Computed values

Task: estimate the r2SCAN result for Si₀.₆₄Zn₀.₂₄P₀.₁₂O₁.₈₂ glass (remark: a learned potential made the glass).
Answer: total dielectric constant (electronic + ionic) 5.18

Q: What does r2SCAN with HSE06's shift give for As₁₂Ge₁₈S₂₅Se₄₅ glass (remark: a learned potential made the glass; this method failed a lab check: Tauc gap, between like materials)?
A: The calculated Tauc-plot optical bandgap is 1.97 eV.